DFT results

Bis(2,4-dimethylpentadienyl)ruthenium adsorbed on methylated amorphous SiO$_2$ with 2.8 Si-CH$_3$/nm² and 1.4 OH/nm² (model of SiOCH) (at a gas pressure of 10 Pa, in a 1.45 nm² simulation cell) was studied in transition-state theory on rev-vdW-DF2//r2SCAN+rVV10 (remark: not checked against measurements; one patch of a glass that a learned potential made; the slab may have a lower form), where its log10 of the fractional coverage of physisorbed or chemisorbed intact molecules in equilibrium with the gas at 250 °C, not counting reactions equals -7.7.

Within transition-state theory on optB88-vdW//r2SCAN+rVV10, tetrakis(tert-butoxo)hafnium adsorbed on a full inhibitor layer of pyridine (bound by pyridine → pyridine*; 2.5 per nm²) on clean Ru(0001) (at a gas pressure of 10 Pa, in a 1.57 nm² simulation cell) (remark: not checked against measurements; with estimated vibrations) is found to have a log10 of the fractional coverage of physisorbed or chemisorbed intact molecules in equilibrium with the gas at 250 °C, not counting reactions of -4.4.

MoCl5 adsorbed on a full inhibitor layer of benzenethiol (bound by PhSH → C6H5* + S* + ½ H2; 2.0 per nm²) on clean Mo(110) (at a gas pressure of 10 Pa, in a 1.54 nm² simulation cell) was studied in transition-state theory on rev-vdW-DF2//r2SCAN+rVV10 (remark: not checked against measurements; with estimated vibrations), where its log10 of the fractional coverage of physisorbed or chemisorbed intact molecules in equilibrium with the gas at 400 °C, not counting reactions equals 0.0.

H2 adsorbed on amorphous Si3N4 with 4.3 NH2 and 4.3 NH per nm², carrying the product of Ru(dmbd)(CO)3 → Ru(dmbd)(CO)2* + CO (1.16 nm² cell, gas at 10 Pa) was studied in transition-state theory on rev-vdW-DF2//r2SCAN+rVV10 (remark: not checked against measurements; one patch of a glass that a learned potential made; the slab has a lower form), where its log10 of the fractional coverage of physisorbed or chemisorbed intact molecules in equilibrium with the gas at 250 °C, not counting reactions equals -8.0.

Within transition-state theory on r2SCAN+rVV10, tetrakis(dimethylamido)hafnium adsorbed on a full inhibitor layer of (diethylamino)trimethylsilane (bound by SiMe3(NEt2) → SiC7H18N* + ½ H2; 2.0 per nm²) on clean W(110) (at a gas pressure of 10 Pa, in a 1.48 nm² simulation cell) (remark: not checked against measurements; with estimated vibrations) is found to have a log10 of the fractional coverage of physisorbed or chemisorbed intact molecules in equilibrium with the gas at 250 °C, not counting reactions of -8.0.

Within transition-state theory on ωB97M-V//r2SCAN+rVV10, methoxytrimethylsilane adsorbed on amorphous HfO$_2$ with 6.7 OH/nm² (at a gas pressure of 10 Pa, in a 1.19 nm² simulation cell) (remark: not checked against measurements; one patch of a glass that a learned potential made) is found to have a log10 of the fractional coverage of physisorbed or chemisorbed intact molecules in equilibrium with the gas at 250 °C, not counting reactions of -2.0.

Within transition-state theory on ωB97M-V//r2SCAN+rVV10, tetrakis(dimethylamido)hafnium adsorbed on a full inhibitor layer of bis(dimethylamino)dimethylsilane (bound by SiMe2(NMe2)2 + H* → SiC4H12N* + C2H7N; 1.8 per nm²) on amorphous Al$_2$O$_3$ with 7.2 OH/nm² (at a gas pressure of 10 Pa, in a 1.11 nm² simulation cell) (remark: not checked against measurements; one patch of a glass that a learned potential made; the slab has a lower form; with estimated vibrations) is found to have a log10 of the fractional coverage of physisorbed or chemisorbed intact molecules in equilibrium with the gas at 250 °C, not counting reactions of -9.2.

Within transition-state theory on rev-vdW-DF2//r2SCAN+rVV10, H2 adsorbed on H-covered Co(0001) (1 ML, fcc sites) (at a gas pressure of 10 Pa, in a 0.84 nm² simulation cell) (remark: not checked against measurements) is found to have a log10 of the fractional coverage of physisorbed or chemisorbed intact molecules in equilibrium with the gas at 250 °C, not counting reactions of -6.5.

Within transition-state theory on rev-vdW-DF2//r2SCAN+rVV10, HfCl4 adsorbed on a full inhibitor layer of aniline (bound by aniline → C6H6N* + ½ H2; 3.9 per nm²) on bare Cu(100) (1.01 nm² cell, gas at 10 Pa) (remark: not checked against measurements; with estimated vibrations) is found to have a log10 of the fractional coverage of physisorbed or chemisorbed intact molecules in equilibrium with the gas at 250 °C, not counting reactions of -8.4.

Within transition-state theory on HSE06-D3(BJ)//r2SCAN+rVV10, bis(ethylcyclopentadienyl)ruthenium adsorbed on a full inhibitor layer of (dimethylamino)trimethylsilane (bound by SiMe3(NMe2) + H* → SiC3H9* + C2H7N; 2.8 per nm²) on Cu$_2$O(100) with 5.6 bridging OH per 100 Å² (model for the native oxide on copper) (at a gas pressure of 10 Pa, in a 1.43 nm² simulation cell) (remark: not checked against measurements; with estimated vibrations) is found to have a log10 of the fractional coverage of physisorbed or chemisorbed intact molecules in equilibrium with the gas at 250 °C, not counting reactions of -7.9.